With r2SCAN meta-GGA, we obtain for rhombohedral yttrium iridium oxide Y6IrO12 in #148 a 11 component of the elastic stiffness tensor in Voigt notation of 246 GPa, a 12 component of the elastic stiffness tensor in Voigt notation of 122 GPa, a 13 component of the elastic stiffness tensor in Voigt notation of 100 GPa, a 33 component of the elastic stiffness tensor in Voigt notation of 259 GPa, a 44 component of the elastic stiffness tensor in Voigt notation of 78.5 GPa and a 14 component of the elastic stiffness tensor in Voigt notation of -4.4 GPa.

With r2SCAN+U, we obtain for triclinic iron titanium fluoride FeTiF6 in #2 a 45 component of the elastic stiffness tensor in Voigt notation of -0.9 GPa, a 46 component of the elastic stiffness tensor in Voigt notation of 6.9 GPa and a 56 component of the elastic stiffness tensor in Voigt notation of 21.6 GPa.

Calculations on tetragonal intermetallic FePt5Cu2 in #139 with r2SCAN meta-GGA yield a 11 component of the elastic stiffness tensor in Voigt notation of 319 GPa, a 12 component of the elastic stiffness tensor in Voigt notation of 183 GPa, a 13 component of the elastic stiffness tensor in Voigt notation of 197 GPa, a 33 component of the elastic stiffness tensor in Voigt notation of 281 GPa, a 44 component of the elastic stiffness tensor in Voigt notation of 117 GPa and a 66 component of the elastic stiffness tensor in Voigt notation of 99.8 GPa.

With r2SCAN+rVV10, we obtain for C16H11CdIN2O in P-1 a 11 component of the elastic stiffness tensor in Voigt notation of 21.0 GPa, a 12 component of the elastic stiffness tensor in Voigt notation of 6.0 GPa, a 13 component of the elastic stiffness tensor in Voigt notation of 7.1 GPa, a 22 component of the elastic stiffness tensor in Voigt notation of 21.9 GPa, a 23 component of the elastic stiffness tensor in Voigt notation of 7.3 GPa and a 33 component of the elastic stiffness tensor in Voigt notation of 18.4 GPa.

With r2SCAN meta-GGA, we obtain for orthorhombic intermetallic LaSn4 in #74 a 44 component of the elastic stiffness tensor in Voigt notation of 12.4 GPa, a 55 component of the elastic stiffness tensor in Voigt notation of 33.2 GPa and a 66 component of the elastic stiffness tensor in Voigt notation of 32.2 GPa.

With r2SCAN+rVV10, we obtain for orthorhombic potassium arsenide K2As3 in #69 a 44 component of the elastic stiffness tensor in Voigt notation of 10.6 GPa, a 55 component of the elastic stiffness tensor in Voigt notation of 5.3 GPa and a 66 component of the elastic stiffness tensor in Voigt notation of 13.4 GPa.

Calculations on monoclinic intermetallic VCr4Ga in #12 with r2SCAN meta-GGA yield a 46 component of the elastic stiffness tensor in Voigt notation of 0.4 GPa.

With r2SCAN meta-GGA, we obtain for columbite-type V2MgO6 a 11 component of the elastic stiffness tensor in Voigt notation of 257 GPa, a 12 component of the elastic stiffness tensor in Voigt notation of 94.8 GPa, a 13 component of the elastic stiffness tensor in Voigt notation of 109 GPa, a 22 component of the elastic stiffness tensor in Voigt notation of 212 GPa, a 23 component of the elastic stiffness tensor in Voigt notation of 108 GPa and a 33 component of the elastic stiffness tensor in Voigt notation of 260 GPa.